{"formula": "monoclinic zirconium dioxide", "sg": "P2_1/c, no. 14", "case": "gallium-germanium pair (Ga_Zr–Ge_Zr), charge 0, spin 1/2, about C1 symmetry, nucleus: Zr with 7 O at 2.02 to 2.37 Å, 2.37 Å from the atom with the most spin", "xc": "r2SCAN on HSE06 geometries", "remark": "a lower, rearranged state exists; the sign means little, as η is near 1", "CQ(⁹¹Zr) [MHz]": -47.8}